DFT results

[DFT-LDA] Mo2S3Te in P3m1, -0.75% uniaxial strain along [0001]: E_strained − E_unstrained = 0.252 meV/atom, uniaxial stress (+ tensile, − compressive) = -0.477 GPa
[PET-OMat-S+D3(BJ) (machine-learned potential)] orthorhombic YAgSTe in Pmm2, No. 25, +1% biaxial strain parallel to (001): E_strained − E_unstrained = 1.232 meV/atom, mean in-plane normal stress in the tension-positive convention = 0.794 GPa
[PET-OMat-S (machine-learned potential)] trigonal WSiC2 in P3m1, No. 156, +1% biaxial strain parallel to (0001): E_strained − E_unstrained = 2.760 meV/atom, mean in-plane normal stress in the tension-positive convention = 3.717 GPa
[PET-MAD-S 1.6 (machine-learned potential)] monoclinic InGaAl2N4 in Pm, No. 6, +2.4% biaxial strain parallel to (010): E_strained − E_unstrained = 16.09 meV/atom, mean in-plane normal stress in the tension-positive convention = 8.893 GPa